Calculated properties

elementary step HCOO* + * → HCO* + O* on Rh(211)
functional: harmonic transition-state theory on r2SCAN+rVV10//rev-vdW-DF2
remark: the same calculation in rev-vdW-DF2 missed its lab check on barriers; the slab's lower magnetic state isn't used
log10 k_fwd (s⁻¹) at 200 °C: -3.2
log10 k_fwd (s⁻¹) at 300 °C: -0.5
log10 k_fwd (s⁻¹) at 400 °C: 1.4
log10 of the reverse rate coefficient in s⁻¹ per surface site at 300 °C, for unit coverages of the reacting species: 1.9

elementary step *Al(CH3)2 + *MoO2Cl2 → *Al(CH3)2Cl + *MoO2Cl on the Mo(111) surface
functional: harmonic transition-state theory on r2SCAN+rVV10//rev-vdW-DF2
remark: the same calculation in rev-vdW-DF2 missed its lab check on barriers; a lower minimum lies just before the saddle
log10 of the site-normalized forward rate constant in s⁻¹ at unit coverages, 200 °C: 13.0
log10 of the site-normalized forward rate constant in s⁻¹ at unit coverages, 300 °C: 12.8
log10 of the site-normalized forward rate constant in s⁻¹ at unit coverages, 400 °C: 12.8

surface reaction TaCl5* + AlH3* ⟶ AlH3Cl* + TaCl4* on the Al-terminated Al3Ta(110) slab
functional: harmonic transition-state theory on optB88-vdW//rev-vdW-DF2
remark: the same calculation in rev-vdW-DF2 missed its lab check on barriers
log10 of the site-normalized forward rate constant in s⁻¹ at unit coverages, 200 °C: 6.6
log10 of the site-normalized forward rate constant in s⁻¹ at unit coverages, 300 °C: 7.7
log10 of the site-normalized forward rate constant in s⁻¹ at unit coverages, 400 °C: 8.4

the reaction Ru(chd)(CO)3* → Ru(CO)3* + chd* on Ru(10-15), chd: 1,3-cyclohexadiene
functional: harmonic transition-state theory on r2SCAN+rVV10//rev-vdW-DF2
remark: the same calculation in rev-vdW-DF2 missed its lab check on barriers; it probably has a faster way to split; DFT didn't follow the whole path
log10 k_fwd (s⁻¹) at 200 °C: 5.9
log10 k_fwd (s⁻¹) at 300 °C: 7.3
log10 k_fwd (s⁻¹) at 400 °C: 8.2
log10 of the reverse rate coefficient in s⁻¹ per surface site at 300 °C, for unit coverages of the reacting species: -10.8
log10 of the probability of reaction per surface impingement from the gas at 300 °C: 0.0

dissociation of adsorbed C2H2 into 2 adsorbed CH on the Si-terminated tetragonal MoSi2(112) surface
functional: harmonic transition-state theory on RPBE//rev-vdW-DF2
remark: the surface itself rearranges
log10 k_fwd (s⁻¹) at 200 °C: 1.8
log10 k_fwd (s⁻¹) at 300 °C: 3.8
log10 k_fwd (s⁻¹) at 400 °C: 5.2
log10 of the reverse rate coefficient in s⁻¹ per surface site at 300 °C, for unit coverages of the reacting species: -1.4
log10 of the probability of reaction per surface impingement from the gas at 300 °C: -0.2

CH3CHNHCH3* dissociation to CH3CNHCH3* + H* on the NiSi(111) surface exposing both Ni and Si
functional: harmonic transition-state theory on r2SCAN+rVV10//rev-vdW-DF2
remark: the same calculation in rev-vdW-DF2 missed its lab check on barriers; the barrier may be too low, as DFT didn't follow the whole path
log10 k_fwd (s⁻¹) at 200 °C: 2.4
log10 k_fwd (s⁻¹) at 300 °C: 4.5
log10 k_fwd (s⁻¹) at 400 °C: 5.9
log10 of the reverse rate coefficient in s⁻¹ per surface site at 300 °C, for unit coverages of the reacting species: 1.5

the reaction CH2C(CH)CH2* → CH2CCH2* + CH* on Al/Ir-terminated IrAl(110)
functional: harmonic transition-state theory on rev-vdW-DF2
remark: this method missed its lab check on barriers
log10 k_fwd (s⁻¹) at 200 °C: 7.6
log10 k_fwd (s⁻¹) at 300 °C: 8.6
log10 k_fwd (s⁻¹) at 400 °C: 9.4
log10 of the reverse rate coefficient in s⁻¹ per surface site at 300 °C, for unit coverages of the reacting species: 9.3

the reaction SiHF2* → SiF2* + H* on Si-terminated CoSi2(111)
functional: harmonic transition-state theory on RPBE//rev-vdW-DF2
log10 k_fwd (s⁻¹) at 200 °C: 9.0
log10 k_fwd (s⁻¹) at 300 °C: 9.6
log10 k_fwd (s⁻¹) at 400 °C: 10.0
log10 of the reverse rate coefficient in s⁻¹ per surface site at 300 °C, for unit coverages of the reacting species: 8.2

reaction Ir(EtCp)(chd)* → Ir(cyclo[C(CHCH3)CHCHCHCH])(chd)* + H* on Ir(111) precovered with 1.2 (EtCp) per nm², 1.61 nm² cell, chd: 1,3-cyclohexadiene
functional: harmonic transition-state theory on RPBE//rev-vdW-DF2
remark: may be too fast, as any rise to the separated fragments isn't counted; the reactant is unbound in this method, so this means little
log10 k_fwd (s⁻¹) at 200 °C: 4.8
log10 k_fwd (s⁻¹) at 300 °C: 6.3
log10 k_fwd (s⁻¹) at 400 °C: 7.3

reaction Ta(N(CH3)2)4* → Ta(N(CH3)2)3* + N(CH3)2* on N-terminated ε-TaN(10-11)
functional: harmonic transition-state theory on r2SCAN+rVV10//rev-vdW-DF2
remark: the same calculation in rev-vdW-DF2 missed its lab check on barriers
log10 k_fwd (s⁻¹) at 200 °C: 12.6
log10 k_fwd (s⁻¹) at 300 °C: 12.6
log10 k_fwd (s⁻¹) at 400 °C: 12.6
log10 of the reverse rate coefficient in s⁻¹ per surface site at 300 °C, for unit coverages of the reacting species: -4.0

elementary step COOH* + * → COH* + O* on Co(0001)
functional: harmonic transition-state theory on RPBE//rev-vdW-DF2
log10 k_fwd (s⁻¹) at 200 °C: 2.1
log10 k_fwd (s⁻¹) at 300 °C: 4.0
log10 k_fwd (s⁻¹) at 400 °C: 5.3
log10 of the reverse rate coefficient in s⁻¹ per surface site at 300 °C, for unit coverages of the reacting species: 1.0

elementary step CH3NC(CH3)NC* → CH3CNCH3* + CN* on NiAl(110) with mixed Al/Ni termination
functional: harmonic transition-state theory on optB88-vdW//rev-vdW-DF2
remark: the same calculation in rev-vdW-DF2 missed its lab check on barriers
log10 k_fwd (s⁻¹) at 200 °C: 5.0
log10 k_fwd (s⁻¹) at 300 °C: 6.3
log10 k_fwd (s⁻¹) at 400 °C: 7.2
log10 of the reverse rate coefficient in s⁻¹ per surface site at 300 °C, for unit coverages of the reacting species: 7.0

elementary step CHCHCHCHCHCHCHCH* + * → CHCHCHCHCHCHCCH* + H* on Cu(111)
functional: harmonic transition-state theory on r2SCAN+rVV10//rev-vdW-DF2
remark: the same calculation in rev-vdW-DF2 missed its lab check on barriers
log10 k_fwd (s⁻¹) at 200 °C: -1.7
log10 k_fwd (s⁻¹) at 300 °C: 1.0
log10 k_fwd (s⁻¹) at 400 °C: 2.9
log10 of the reverse rate coefficient in s⁻¹ per surface site at 300 °C, for unit coverages of the reacting species: 3.5

the reaction AlClF* → AlCl* + F* on Al/Co-terminated CoAl(110)
functional: harmonic transition-state theory on r2SCAN+rVV10//rev-vdW-DF2
remark: the same calculation in rev-vdW-DF2 missed its lab check on barriers; the slab's lower magnetic state isn't used
log10 k_fwd (s⁻¹) at 200 °C: 5.2
log10 k_fwd (s⁻¹) at 300 °C: 6.5
log10 k_fwd (s⁻¹) at 400 °C: 7.4
log10 of the reverse rate coefficient in s⁻¹ per surface site at 300 °C, for unit coverages of the reacting species: 11.2

the reaction CH3NH2* → CH3NH* + H* on Si-terminated tetragonal WSi2(112)
functional: harmonic transition-state theory on rev-vdW-DF2
remark: this method missed its lab check on barriers
log10 k_fwd (s⁻¹) at 200 °C: 5.2
log10 k_fwd (s⁻¹) at 300 °C: 6.5
log10 k_fwd (s⁻¹) at 400 °C: 7.4
log10 of the reverse rate coefficient in s⁻¹ per surface site at 300 °C, for unit coverages of the reacting species: -0.2
log10 of the probability of reaction per surface impingement from the gas at 300 °C: -0.2

Al(CH3)2ClI* → Al(CH3)2Cl* + I* on Al-terminated θ-CuAl2(001) with 8.2 Cl/nm² preadsorbed, 1.46 nm² cell
functional: harmonic transition-state theory on r2SCAN+rVV10//rev-vdW-DF2
remark: the same calculation in rev-vdW-DF2 missed its lab check on clean surfaces' barriers; the surface itself rearranges; the layer rearranges into a higher form than its reference, and a lower one may exist; only an estimate, as no saddle converged
log10 k_fwd (s⁻¹) at 200 °C: 9.6
log10 k_fwd (s⁻¹) at 300 °C: 10.2
log10 k_fwd (s⁻¹) at 400 °C: 10.7
log10 of the reverse rate coefficient in s⁻¹ per surface site at 300 °C, for unit coverages of the reacting species: 10.3

the reaction Ti(C2H4)Cl3* → TiCl3* + C2H4* on Al-terminated γ-TiAl(110)
functional: harmonic transition-state theory on rev-vdW-DF2
remark: this method missed its lab check on barriers
log10 k_fwd (s⁻¹) at 200 °C: 6.9
log10 k_fwd (s⁻¹) at 300 °C: 8.0
log10 k_fwd (s⁻¹) at 400 °C: 8.8
log10 of the reverse rate coefficient in s⁻¹ per surface site at 300 °C, for unit coverages of the reacting species: 11.9

transfer of the cyclo-CCHCHCHCH ligand from the W adatom of W(cyclo-CCHCHCHCH)* to the W(110) surface
functional: harmonic transition-state theory on rev-vdW-DF2
remark: this method missed its lab check on barriers; no saddle, and the path may rise further
log10 k_fwd (s⁻¹) at 200 °C: 8.0
log10 k_fwd (s⁻¹) at 300 °C: 8.7
log10 k_fwd (s⁻¹) at 400 °C: 9.2
log10 of the reverse rate coefficient in s⁻¹ per surface site at 300 °C, for unit coverages of the reacting species: 9.4

the reaction SiH3SiH2SiH2* → SiH2SiH2* + SiH3* on Si-terminated NbSi2(10-12)
functional: harmonic transition-state theory on rev-vdW-DF2
remark: this method missed its lab check on barriers
log10 k_fwd (s⁻¹) at 200 °C: 10.5
log10 k_fwd (s⁻¹) at 300 °C: 10.9
log10 k_fwd (s⁻¹) at 400 °C: 11.2

elementary step NH3* + Cl* → NH2* + HCl* on N/Ti-terminated TiN(100)
functional: harmonic transition-state theory on r2SCAN+rVV10//rev-vdW-DF2
remark: the same calculation in rev-vdW-DF2 missed its lab check on barriers; freeing the products takes more than this barrier; a lower minimum lies just before the saddle; no saddle, and the path may rise further; a reactant or product has no intact minimum
log10 of the site-normalized forward rate constant in s⁻¹ at unit coverages, 200 °C: -6.7
log10 of the site-normalized forward rate constant in s⁻¹ at unit coverages, 300 °C: -3.1
log10 of the site-normalized forward rate constant in s⁻¹ at unit coverages, 400 °C: -0.5

the reaction SiI3CH3* → SiI2CH3* + I* on Si-terminated Mo3Si(110)
functional: harmonic transition-state theory on optB88-vdW//rev-vdW-DF2
remark: the same calculation in rev-vdW-DF2 missed its lab check on barriers
log10 k_fwd (s⁻¹) at 200 °C: 10.7
log10 k_fwd (s⁻¹) at 300 °C: 11.0
log10 k_fwd (s⁻¹) at 400 °C: 11.3
log10 of the reverse rate coefficient in s⁻¹ per surface site at 300 °C, for unit coverages of the reacting species: 5.8
log10 of the probability of reaction per surface impingement from the gas at 300 °C: 0.0

dissociation of adsorbed Ru(C2H4)Cl3 into adsorbed RuCl3 and C2H4 on the Al-terminated RuAl(100) surface
functional: harmonic transition-state theory on rev-vdW-DF2
remark: this method missed its lab check on barriers; the program warned about an electronic state
log10 k_fwd (s⁻¹) at 200 °C: -0.9
log10 k_fwd (s⁻¹) at 300 °C: 1.8
log10 k_fwd (s⁻¹) at 400 °C: 3.7